Computed values

Q: What does LDA give for Al/H co-substituted polar orthorhombic ZrO2, Al at 3.12% of the cation sublattice and H at 1.56% of the anion sublattice (stress-free, one quasi-random Zr31AlO63H cell)?
A: The one third of the trace of the static dielectric tensor at fixed strain is 24.5, the clamped static relative permittivity along a (long axis) is 20.9, the static dielectric constant along b at fixed strain is 26.5 and the clamped static relative permittivity along the polar axis c is 26.0.

Task: estimate the r2SCAN result for Hf0.5Zr0.5O2 in the tetragonal P42/nmc structure with Se substituted on 6.25% of the anion sites (stress-free, one quasi-random Hf16Zr16O60Se4 cell) (remark: the same calculation in r2SCAN+rVV10 missed its lab check; the tetragonal cell is distorted, and is tetragonal only on average; linear only in small fields).
Answer: one third of the trace of the static dielectric tensor at fixed strain 46.3, lowest principal static dielectric constant at constant strain 21.3, middle eigenvalue of the static dielectric tensor at fixed strain 44.3 and maximum principal static dielectric constant, strain-clamped 73.2

Task: estimate the HSE06 result for Eu-doped, O-deficient tetragonal ZrO2 (P42/nmc) with Eu on 12.5% of cation sites and compensating vacancies on 3.12% of O sites (stress-free, one quasi-random Zr28Eu4O62 cell) (remark: the same calculation in r2SCAN+rVV10 missed its lab check; the tetragonal cell is distorted, and is tetragonal only on average; the cell is held, and may deform if free).
Answer: one third of the trace of the static dielectric tensor at fixed strain 36.5, lowest principal static dielectric constant at constant strain 30.7, middle eigenvalue of the static dielectric tensor at fixed strain 33.2 and maximum principal static dielectric constant, strain-clamped 45.6

Q: What does LDA give for polar orthorhombic ZrO2 (space group Pca2_1) with 6.25% of the cations replaced by Sr and 6.25% by W (stress-free, one quasi-random Zr28Sr2W2O64 cell)?
A: The one third of the trace of the static dielectric tensor at fixed strain is 27.0, the clamped static relative permittivity along a (long axis) is 22.7, the static dielectric constant along b at fixed strain is 29.5 and the clamped static relative permittivity along the polar axis c is 28.9.

Task: estimate the r2SCAN+rVV10 result for (Mg, Mo) co-doped monoclinic HfO2 (P21/c) with 3.12% Mg and 3.12% Mo on the cation sites (stress-free, one quasi-random Hf30MgMoO64 cell).
Answer: one third of the trace of the static dielectric tensor at fixed strain 18.1, lowest principal static dielectric constant at constant strain 14.6, middle eigenvalue of the static dielectric tensor at fixed strain 18.9 and maximum principal static dielectric constant, strain-clamped 20.7

Q: What does HSE06 give for dual cation-doped m-HfO2 (P21/c) with Al on 3.12% and Y on 3.12% of cation sites and charge-compensating vacancies on 1.56% of O sites (stress-free, one quasi-random Hf30AlYO63 cell)?
A: The one third of the trace of the static dielectric tensor at fixed strain is 17.1, the lowest principal static dielectric constant at constant strain is 14.8, the middle eigenvalue of the static dielectric tensor at fixed strain is 17.9 and the maximum principal static dielectric constant, strain-clamped is 18.5.

Q: What does HSE06 give for Al-doped, O-deficient tetragonal Hf0.75Zr0.25O2 (P42/nmc) with Al on 6.25% of cation sites and compensating vacancies on 1.56% of O sites (stress-free, one quasi-random Hf23Zr7Al2O63 cell) (remark: the same calculation in r2SCAN+rVV10 missed its lab check; the tetragonal cell is distorted, and is tetragonal only on average; the cell is held, and may deform if free)?
A: The one third of the trace of the static dielectric tensor at fixed strain is 44.8, the lowest principal static dielectric constant at constant strain is 22.5, the middle eigenvalue of the static dielectric tensor at fixed strain is 46.4 and the maximum principal static dielectric constant, strain-clamped is 65.5.

Task: estimate the LDA result for tetragonal (P42/nmc) Hf0.5Zr0.5O2 with Sr on 6.25% of the cation sites and W on 6.25% of the cation sites (stress-free, one quasi-random Hf14Zr14Sr2W2O64 cell) (remark: the same calculation in r2SCAN+rVV10 missed its lab check; the tetragonal cell is distorted, and is tetragonal only on average; functionals disagree widely).
Answer: one third of the trace of the static dielectric tensor at fixed strain 35.3, lowest principal static dielectric constant at constant strain 25.4, middle eigenvalue of the static dielectric tensor at fixed strain 33.9 and maximum principal static dielectric constant, strain-clamped 46.7

Q: What does PBEsol give for (Er, Ta) co-doped rutile TiO2 with 1 Er and 1 Ta on Ti sites in 16 formula units (lowest arrangement found, stress-free, space group Cm, the ideal rutile cell's axes a ≤ b, single domain at 0 K and fixed strain) (remark: the same calculation in r2SCAN+rVV10 missed its lab check; the rutile cell can't hold a distortion that may lower it; functionals disagree on how polar it is; undoped rutile TiO2 comes out much too soft)?
A: The orientationally averaged static dielectric constant is 263, the ε_a(0) is 290, the static permittivity ε_b is 290 and the static relative permittivity along the c axis is 209.

Task: estimate the r2SCAN+rVV10 result for (Ge, Ce)-codoped t-ZrO2 (P42/nmc) with dopants on 6.25% and 6.25% of cation sites, respectively (stress-free, one quasi-random Zr28Ge2Ce2O64 cell) (remark: this method missed its lab check).
Answer: one third of the trace of the static dielectric tensor at fixed strain 31.6, lowest principal static dielectric constant at constant strain 29.5, middle eigenvalue of the static dielectric tensor at fixed strain 29.7 and maximum principal static dielectric constant, strain-clamped 35.5

Task: estimate the r2SCAN+rVV10 with PBEsol's Born charges and ε∞ result for In-substituted perovskite BaZrO3 (1 In_Zr + 1 H_i per 8 f.u.) (lowest arrangement found, stress-free, space group Pm, pseudocubic axes a ≤ b ≤ c, single domain at 0 K and fixed strain) (remark: this method missed its lab check).
Answer: orientationally averaged static dielectric constant 40.4, ε_a(0) 37.3, static permittivity ε_b 46.0 and static relative permittivity along the c axis 37.8

Task: estimate the PBEsol result for Ba-substituted perovskite SrTiO3 (4 Ba on Sr sites per 8 formula units) (one quasi-random cell, (110) film clamped to the lattice of SrRuO3, space group Cc, pseudocubic axes a ≤ b, single domain at 0 K and fixed strain) (remark: the same calculation in r2SCAN+rVV10 missed its lab check; functionals disagree over twofold along one direction; functionals give different space groups; for one orientation of the dopants; the cell is polar, so this may be a frozen ferroelectric's response; omits the quantum motion that keeps real SrTiO3 non-polar).
Answer: orientationally averaged static dielectric constant 234, static ε_r perpendicular to the film surface 70.0, ε_a(0) 83.4, static permittivity ε_b 83.4 and static relative permittivity along the c axis 540